crystal & symmetry & system & theory & remark & result \\
\hline
solid phase of Er(iPr-guan)3 & - & molecular crystal, SG P-1, 2 f.u./primitive cell & r2SCAN+rVV10//rev-vdW-DF2 & the same calculation in rev-vdW-DF2 missed its lab check on differences between like compounds & sublimation enthalpy at 298 K 155.9 kJ/mol \\
4H-SiC & - & complex formed by substitutional B on the Si site and substitutional Al on the Si site (BSi–AlSi), 4H polytype, charge -1, spin 1/2, on the hexagonal site of Si and the quasi-cubic site of Si, about Cs symmetry, nucleus: C with 3 Si at 1.86 Å, with the most spin & r2SCAN on HSE06 geometries & - & net spin on the atom (in its Voronoi cell) 0.605 electrons \\
cubic Y2O3 & Ia-3 & Si on Y's site next to Zr on Y's site, charge -1, C1 symmetry, local vibrational mode: the 2nd highest of 2 found about its light atoms, mainly a stretch of O-Si & DFT (r2SCAN) & its lab check passed, but had no case like this & isotope shift of the harmonic wavenumber (³⁰Si in place of ²⁸Si at the defect's Si) -5.3 cm-1; isotope shift of the harmonic wavenumber (¹⁸O in place of ¹⁶O at an O 1.72 Å from the defect's Si) -22.8 cm-1 \\
reaction Zr(CH3)* + H* → Zr* + CH4* on Si-terminated ZrSi2(021) (axes c < a < b) & - & - & harmonic transition-state theory on rev-vdW-DF2 & this method missed its lab check on barriers; only an estimate, as no saddle converged & log10 of the forward rate constant in s⁻¹ (200 °C, per site at unit coverages) 2.1; log10 of the forward rate constant in s⁻¹ (300 °C, per site at unit coverages) 3.9; log10 of the forward rate constant in s⁻¹ (400 °C, per site at unit coverages) 5.1; log10 of the backward rate constant in s⁻¹ (300 °C, per site at unit coverages) 6.2 \\
slab of Pca2_1 ZrO2(001) in contact on both sides with the Co face of short-circuited CoSi2(001) electrodes & - & 8 cation planes thick, fluorite-type CoSi2 strained to fit the film, abrupt single-domain model, polarization counted from cubic fluorite, polarized from bottom to top, with one O moved from the film's outermost layer into the electrode at the top interface, one per 53 Å², neutral cell & r2SCAN+rVV10 & not checked against measurements & number of electrons that the defect gives the bottom electrode's own atoms (Bader) 0.08; number of electrons that the defect gives the top electrode's own atoms (Bader) -0.85; Bader charge of the moved O -1.58 e; depth of the moved O past the electrode's first metal plane 2.71 Å \\
baddeleyite-type HfO2 & - & complex formed by substitutional La on the Hf site and substitutional C on the O site (LaHf–CO), oxygen site having 4 hafnium neighbours, mean distance 2.20 Å, excess of spin-up over spin-down worth 0 μB at charge -1 and 1 μB at charge -2, charge -1 relaxed to a metastable form & DD-r2SCAN & a lower electronic state was found; such values missed their lab check & vertical emission energy if radiative (electron capture at charge -1) 2.70 eV; vertical photoionization energy (electron release from charge -2) 4.46 eV \\
Ni(CH2CCH2) adsorbed on Ni-terminated δ-Ni2Si(100) (axes b < a < c) precovered with 8.6 SiCl per nm² & - & 1.05 nm² cell & rev-vdW-DF2 & the layer has a lower arrangement that the search missed & longest Ni-C bond length within the adsorbate 1.98 Å; longest C-H bond length within the adsorbate 1.10 Å; longest C-C bond length within the adsorbate 1.38 Å \\
H3PO4-mediated Si–Ge bond hydrolysis in SiH2(OH)–GeH3 (SiGe cluster model) in water & - & direct mechanism with no adduct intermediate, 3 additional explicit waters, etchant concentration 1 mol/L & PBE0-D3(BJ)/SMD//B3LYP-D4 & this method missed its lab check; the change with temperature is unreliable; ωB97M-V's barriers for Ge and SiGe are far above those from measured etch rates & log10 of the Eyring rate per bond in s⁻¹ (80 °C, 1 mol/L of etchant) -3.0; log10 of the Eyring rate per bond in s⁻¹ (160 °C, 1 mol/L of etchant) -1.8 \\
polar orthorhombic (Pca21) HfO2 with Mg on 6.25% of the cation sites and compensating vacancies on 3.12% of the O sites & - & (001) film at -2% biaxial strain, one quasi-random Hf30Mg2O62 cell & DFT (r2SCAN) & not checked against measurements & lattice constant a 5.116 Å; lattice constant b 4.934 Å; lattice constant c 5.137 Å \\
third intermediate in the aqueous cleavage of the B-N bond of B(NH2)2-NHB(NH2)2 (a cluster model of boron nitride) by water & - & 3 further explicit waters, in pure water, associative path; at this point: adduct & B3LYP-D4/C-PCM & - & B-N distance (bond to the leaving group) 1.656 Å; B-O distance (new bond) 1.483 Å; angle between the new bond and the bond to the leaving group 106 degrees \\
interstitial F at the coincidence interface of B20 CoSi(001) with TiN(001) & - & one solute atom per 0.77 nm², with TiN strained -2.4% and -2.4% to fit a 4:9 surface-cell match at 0° rotation & DFT-PBEsol & the same calculation in r2SCAN missed its lab check; an idealized interface, with no sites tried inside the TiN; the interface was relaxed in a higher electronic state & Rice-Wang change in the work of separation per solute atom (negative if embrittling) (solute on the CoSi fracture surface) -2.02 eV \\
Cl on N's site beside a vacancy of N in free-standing monolayer h-BN & - & - & rev-vdW-DF2 & - & most stable charge with Fermi level in mid gap 0.00 e \\